1. TiTaO4 (P2/c), (010) facet, 5.6 Å film: PBEsol+SOC work function φ 3.94 eV
2. Sr2CaZn9 (C2/m), (100) facet, 4.5 Å film: HSE06 hybrid DFT work function φ 2.94 eV
3. YNbSi (I4/mmm), (100) facet, 3.9 Å film: vdW-DF2 work function φ 2.87 eV
4. In4GeS3 (Pmmn), (100) surface, 8.3 Å film: r²SCAN+rVV10 work function φ 4.04 eV
5. LaCoC2 (Amm2), (010) facet, 11.3 Å film: r2SCAN meta-GGA work function φ 3.09 eV
6. AlGeTe3, 2D slab: r2SCAN meta-GGA work function φ 5.27 eV
7. LaYGeSe (R3m), (11-20) facet, 6.3 Å film: r²SCAN+SOC work function φ 3.32 eV
8. CoSe (cobalt(II) selenide), As_Se in a sheet, 1 in 18: r2SCAN meta-GGA work function φ 4.52 eV
9. Hf2CuGe, film, in (010) orientation,, about 8 Å thick (on the ordered crystal's own axes), with Au for the outermost Cu: mBEEF work function φ 4.22 eV
10. Ca3Au4Ge2 (C2/m), (110) facet, 8.2 Å film: DFT (PBEsol) work function φ 3.45 eV
11. TiNbV (P4/nmm), (110) facet, 8.9 Å film: DFT (PBEsol) work function φ 4.63 eV
12. Mo3Cr (P4/mmm), (110) surface, 4.3 Å film: DFT (PBEsol) work function φ 4.58 eV
13. Fe2Ge, film, in (110) orientation,, about 11 Å thick, with Mn for the outermost Fe: BEEF-vdW work function φ 4.75 eV
14. W6Ag (R-3), (10-10) facet, 10.3 Å film: vdW-DF-cx work function φ 4.39 eV
15. Mn2RuSn (F-43m), (110) facet, 6.4 Å film: DFT-LDA work function φ 4.70 eV
16. PdIn2 (I4/mcm), (100) surface, 6.5 Å film: DFT (PBEsol) work function φ 4.09 eV
17. FeCo2Al3 (P4/mmm), (110) facet, 4.0 Å film: GAM (remark: doubtful) work function φ 4.44 eV
18. Ta3CSe3, neutral V_C in a sheet, 28-atom cell: r²SCAN+D3(BJ) work function φ 4.92 eV
19. La4N2O, film, in (11-20) orientation,, about 9 Å thick (on the ordered crystal's own axes): DFT (PBEsol) work function φ 2.55 eV
20. Mg4PdAl, (100) film, about 10 Å thick, with In for the outermost Mg: HSE06 hybrid DFT work function φ 4.00 eV
21. Sr2TcO4 (I4/mmm), (001) surface, 6.4 Å film: DFT-LDA work function φ 2.32 eV
22. Ba3Ge4 (Immm), (100) facet, 4.2 Å film: HSE06 hybrid DFT work function φ 2.80 eV
23. HfTi6Sn4 (R-3m), (10-11) surface, 4.8 Å film: r2SCAN meta-GGA work function φ 4.02 eV
24. Ca4PtAu, (101) film, about 12 Å thick ({111} on the underlying cubic axes), with Mg for the outermost Ca: HSEsol+SOC work function φ 3.78 eV
25. Ta6Mo (R-3), (10-11) facet, 8.2 Å film: HSE06 hybrid DFT work function φ 3.87 eV
26. RuRh3 (I4/mmm), (100) facet, 7.5 Å film: HSE06 hybrid DFT work function φ 5.24 eV
27. ScRuNiSi2 (I-4m2), (100) facet, 11.5 Å film: HSE12s work function φ 4.49 eV
28. SiTe (R-3m), sheet, 3 layers: HSE06 hybrid DFT work function φ 3.76 eV
29. PdCu4Zn5, film, in (110) orientation,, about 8 Å thick, with Cd for the outermost Zn: WC work function φ 4.22 eV
30. Ba2SrGa (P4/mmm), (110) surface, 5.8 Å film: HSE06 hybrid DFT work function φ 2.52 eV
31. Heusler YAg2In, (110) facet, 7.3 Å film: HSE06 hybrid DFT work function φ 3.78 eV
32. Sr2Pd (I4/mcm), (100) facet, 7.4 Å film: DFT (PBEsol) work function φ 2.52 eV